DFT results

When rhombohedral AcMgPbI (R-3m) is calculated with r2SCAN+rVV10 shifted to the HSE06 gap, the theoretical absorption edge offset above E_g is 0.35 eV, the direct absorption edge (α = 10 μm⁻¹) is 1.79 eV, the direct-transition absorption coefficient α(589 nm) is 19 per μm and the limiting efficiency of a 0.5-micrometre-thick solar cell based on the direct absorption spectrum is 21.8 %.
We ran r2SCAN shifted to the HSE06 gap on orthorhombic KAgF3 (potassium trifluoroargentate(II)) (Pnma) and found that its theoretical absorption edge offset above E_g is 0.22 eV, its direct absorption edge (α = 10 μm⁻¹) is 2.66 eV, its direct-transition absorption coefficient α(589 nm) is 0.012 per μm and its limiting efficiency of a 0.5-micrometre-thick solar cell based on the direct absorption spectrum is 15.4 %.
We ran r2SCAN shifted to the HSE06 gap on monoclinic TaVRu2Sb2 (Pm) and found that its theoretical absorption edge offset above E_g is 0.58 eV, its direct absorption edge (α = 10 μm⁻¹) is 2.02 eV, its direct-transition absorption coefficient α(589 nm) is 22 per μm and its limiting efficiency of a 0.5-micrometre-thick solar cell based on the direct absorption spectrum is 18.1 %.
When rhombohedral Y3Mn2Sb3O14 (R-3m) is calculated with r2SCAN+U shifted to the HSE06 gap, the theoretical absorption edge offset above E_g is 1.01 eV, the direct absorption edge (α = 10 μm⁻¹) is 5.37 eV, the direct-transition absorption coefficient α(589 nm) is 0.00 per μm and the limiting efficiency of a 0.5-micrometre-thick solar cell based on the direct absorption spectrum is 2.4 %.
When monoclinic NbMoS4 (Pm) is calculated with r2SCAN+rVV10 shifted to the HSE06 gap, the theoretical absorption edge offset above E_g is 0.14 eV, the direct absorption edge (α = 10 μm⁻¹) is 0.74 eV, the direct-transition absorption coefficient α(589 nm) is 0.87 per μm and the limiting efficiency of a 0.5-micrometre-thick solar cell based on the direct absorption spectrum is 16.3 %.
When monoclinic KCuIrBr6 (C2) is calculated with r2SCAN+rVV10 shifted to the HSE06 gap, the theoretical absorption edge offset above E_g is 0.08 eV, the direct absorption edge (α = 10 μm⁻¹) is 1.79 eV, the direct-transition absorption coefficient α(589 nm) is 8.0 per μm and the limiting efficiency of a 0.5-micrometre-thick solar cell based on the direct absorption spectrum is 27.8 %.
We ran r2SCAN+U shifted to the HSE06 gap on Ba3MnTa4O15 (P4/mbm) and found that its theoretical absorption edge offset above E_g is 1.15 eV, its direct absorption edge (α = 10 μm⁻¹) is 3.42 eV, its direct-transition absorption coefficient α(589 nm) is 0.00 per μm and its limiting efficiency of a 0.5-micrometre-thick solar cell based on the direct absorption spectrum is 3.0 %.
When FrLiCdPo2 (I-4m2) is calculated with r2SCAN shifted to the HSE06 gap + SOC, the theoretical absorption edge offset above E_g is 0.12 eV, the direct absorption edge (α = 10 μm⁻¹) is 2.02 eV, the direct-transition absorption coefficient α(589 nm) is 13 per μm and the limiting efficiency of a 0.5-micrometre-thick solar cell based on the direct absorption spectrum is 18.0 %.
We ran r2SCAN+rVV10 shifted to the HSE06 gap on CsKS3 (Cmc21) and found that its theoretical absorption edge offset above E_g is 0.18 eV, its direct absorption edge (α = 10 μm⁻¹) is 3.66 eV, its direct-transition absorption coefficient α(589 nm) is 0.00 per μm and its limiting efficiency of a 0.5-micrometre-thick solar cell based on the direct absorption spectrum is 8.1 %.
We ran r2SCAN shifted to the HSE06 gap on AgB2S4O16 (P-1) and found that its theoretical absorption edge offset above E_g is 0.21 eV, its direct absorption edge (α = 10 μm⁻¹) is 3.09 eV, its direct-transition absorption coefficient α(589 nm) is 0.00 per μm and its limiting efficiency of a 0.5-micrometre-thick solar cell based on the direct absorption spectrum is 9.0 %.
We ran r2SCAN shifted to the HSE06 gap on tetragonal Bi2O2Se (bismuth oxyselenide) (I4/mmm) and found that its theoretical absorption edge offset above E_g is 1.05 eV, its direct absorption edge (α = 10 μm⁻¹) is 2.38 eV, its direct-transition absorption coefficient α(589 nm) is 0.00 per μm and its limiting efficiency of a 0.5-micrometre-thick solar cell based on the direct absorption spectrum is 8.1 %.
When Cu2IBr3 (Pm) is calculated with r2SCAN+rVV10 shifted to the HSE06 gap, the theoretical absorption edge offset above E_g is 0.01 eV, the direct absorption edge (α = 10 μm⁻¹) is 1.79 eV and the limiting efficiency of a 0.5-micrometre-thick solar cell based on the direct absorption spectrum is 32.2 %.
When C10H7ClN2O2 (P21) is calculated with r2SCAN+rVV10 shifted to the HSE06 gap, the theoretical absorption edge offset above E_g is 0.26 eV, the direct absorption edge (α = 10 μm⁻¹) is 2.25 eV, the direct-transition absorption coefficient α(589 nm) is 0.00 per μm and the limiting efficiency of a 0.5-micrometre-thick solar cell based on the direct absorption spectrum is 14.3 %.
When Ca4PS2Cl (I4/mmm) is calculated with r2SCAN shifted to the HSE06 gap, the theoretical absorption edge offset above E_g is 0.07 eV, the direct absorption edge (α = 10 μm⁻¹) is 3.03 eV, the direct-transition absorption coefficient α(589 nm) is 0.00 per μm and the limiting efficiency of a 0.5-micrometre-thick solar cell based on the direct absorption spectrum is 13.6 %.
We ran r2SCAN shifted to the HSE06 gap on monoclinic Li3Dy2TmSe6 (C2/m) (remark: 4f levels left out) and found that its theoretical absorption edge offset above E_g is 1.17 eV, its direct absorption edge (α = 10 μm⁻¹) is 3.61 eV, its direct-transition absorption coefficient α(589 nm) is 0.00 per μm and its limiting efficiency of a 0.5-micrometre-thick solar cell based on the direct absorption spectrum is 0.7 %.
When trigonal RbHgUCl6 (P-31c) is calculated with r2SCAN+rVV10 shifted to the HSE06 gap, the theoretical absorption edge offset above E_g is 0.03 eV, the direct absorption edge (α = 10 μm⁻¹) is 1.60 eV, the direct-transition absorption coefficient α(589 nm) is 5.0 per μm and the limiting efficiency of a 0.5-micrometre-thick solar cell based on the direct absorption spectrum is 26.1 %.
We ran r2SCAN shifted to the HSE06 gap on tetragonal LiHfON (P4/mmm) and found that its theoretical absorption edge offset above E_g is 0.00 eV, its direct absorption edge (α = 10 μm⁻¹) is 0.94 eV, its direct-transition absorption coefficient α(589 nm) is 12 per μm and its limiting efficiency of a 0.5-micrometre-thick solar cell based on the direct absorption spectrum is 24.9 %.
When Rb2Ce2PaSe6 (C2/m) is calculated with r2SCAN+rVV10 shifted to the HSE06 gap, the theoretical absorption edge offset above E_g is 0.04 eV, the direct absorption edge (α = 10 μm⁻¹) is 4.31 eV, the direct-transition absorption coefficient α(589 nm) is 0.00 per μm and the limiting efficiency of a 0.5-micrometre-thick solar cell based on the direct absorption spectrum is 13.7 %.
We ran r2SCAN+U shifted to the HSE06 gap on monoclinic FeO(SO4) (C2/c) and found that its theoretical absorption edge offset above E_g is 0.08 eV, its direct absorption edge (α = 10 μm⁻¹) is 2.03 eV and its limiting efficiency of a 0.5-micrometre-thick solar cell based on the direct absorption spectrum is 23.6 %.
We ran r2SCAN shifted to the HSE06 gap on triclinic Rb2Pu3AsO12 (P1) and found that its theoretical absorption edge offset above E_g is 0.23 eV, its direct absorption edge (α = 10 μm⁻¹) is 3.28 eV, its direct-transition absorption coefficient α(589 nm) is 0.00 per μm and its limiting efficiency of a 0.5-micrometre-thick solar cell based on the direct absorption spectrum is 16.0 %.
We ran r2SCAN shifted to the HSE06 gap on orthorhombic LiPbUS4 (Imma) and found that its theoretical absorption edge offset above E_g is 0.07 eV, its direct absorption edge (α = 10 μm⁻¹) is 2.27 eV, its direct-transition absorption coefficient α(589 nm) is 7.7 per μm and its limiting efficiency of a 0.5-micrometre-thick solar cell based on the direct absorption spectrum is 28.0 %.
When Na2MgSi (P63/mmc) is calculated with r2SCAN shifted to the HSE06 gap, the theoretical absorption edge offset above E_g is 0.36 eV, the direct absorption edge (α = 10 μm⁻¹) is 1.47 eV, the direct-transition absorption coefficient α(589 nm) is 45 per μm and the limiting efficiency of a 0.5-micrometre-thick solar cell based on the direct absorption spectrum is 7.4 %.
We ran r2SCAN+rVV10 shifted to the HSE06 gap on orthorhombic Fr2Se2 (Immm) and found that its theoretical absorption edge offset above E_g is 0.47 eV, its direct absorption edge (α = 10 μm⁻¹) is 4.24 eV, its direct-transition absorption coefficient α(589 nm) is 0.00 per μm and its limiting efficiency of a 0.5-micrometre-thick solar cell based on the direct absorption spectrum is 10.3 %.
We ran r2SCAN shifted to the HSE06 gap on Zr2CoIrBi2 (Pm) and found that its theoretical absorption edge offset above E_g is 0.34 eV, its direct absorption edge (α = 10 μm⁻¹) is 1.93 eV, its direct-transition absorption coefficient α(589 nm) is 13 per μm and its limiting efficiency of a 0.5-micrometre-thick solar cell based on the direct absorption spectrum is 23.4 %.
We ran r2SCAN+rVV10 shifted to the HSE06 gap on tetragonal Ra3Ti2S7 (I4/mmm) and found that its theoretical absorption edge offset above E_g is 0.17 eV, its direct absorption edge (α = 10 μm⁻¹) is 1.60 eV, its direct-transition absorption coefficient α(589 nm) is 27 per μm and its limiting efficiency of a 0.5-micrometre-thick solar cell based on the direct absorption spectrum is 17.5 %.
We ran r2SCAN shifted to the HSE06 gap on ScIn3S6 (P21/m) and found that its theoretical absorption edge offset above E_g is 0.24 eV, its direct absorption edge (α = 10 μm⁻¹) is 2.87 eV, its direct-transition absorption coefficient α(589 nm) is 0.00 per μm and its limiting efficiency of a 0.5-micrometre-thick solar cell based on the direct absorption spectrum is 14.2 %.
When tetragonal Li2CuScO4 (I-4m2) is calculated with r2SCAN shifted to the HSE06 gap, the theoretical absorption edge offset above E_g is 0.00 eV, the direct absorption edge (α = 10 μm⁻¹) is 1.95 eV and the limiting efficiency of a 0.5-micrometre-thick solar cell based on the direct absorption spectrum is 25.9 %.
We ran r2SCAN shifted to the HSE06 gap on CsRh5Se8 (C2/m) and found that its theoretical absorption edge offset above E_g is 0.49 eV, its direct absorption edge (α = 10 μm⁻¹) is 1.39 eV, its direct-transition absorption coefficient α(589 nm) is 61 per μm and its limiting efficiency of a 0.5-micrometre-thick solar cell based on the direct absorption spectrum is 17.1 %.
We ran r2SCAN shifted to the HSE06 gap on trigonal CaPuTiO6 (P-31c) and found that its theoretical absorption edge offset above E_g is 0.08 eV, its direct absorption edge (α = 10 μm⁻¹) is 3.09 eV, its direct-transition absorption coefficient α(589 nm) is 0.00 per μm and its limiting efficiency of a 0.5-micrometre-thick solar cell based on the direct absorption spectrum is 7.7 %.
We ran r2SCAN shifted to the HSE06 gap on monoclinic LaHoS3 (P21/m) (remark: 4f levels left out) and found that its theoretical absorption edge offset above E_g is 0.93 eV, its direct absorption edge (α = 10 μm⁻¹) is 3.42 eV, its direct-transition absorption coefficient α(589 nm) is 0.26 per μm and its limiting efficiency of a 0.5-micrometre-thick solar cell based on the direct absorption spectrum is 9.9 %.
When monoclinic Sr2YAg5S6 (C2/m) is calculated with r2SCAN shifted to the HSE06 gap, the theoretical absorption edge offset above E_g is 0.08 eV, the direct absorption edge (α = 10 μm⁻¹) is 3.19 eV, the direct-transition absorption coefficient α(589 nm) is 0.00 per μm and the limiting efficiency of a 0.5-micrometre-thick solar cell based on the direct absorption spectrum is 13.5 %.
We ran r2SCAN shifted to the HSE06 gap on tetragonal Ba3In2O5Se (P4/mmm) and found that its theoretical absorption edge offset above E_g is 0.87 eV, its direct absorption edge (α = 10 μm⁻¹) is 4.11 eV, its direct-transition absorption coefficient α(589 nm) is 0.37 per μm and its limiting efficiency of a 0.5-micrometre-thick solar cell based on the direct absorption spectrum is 14.9 %.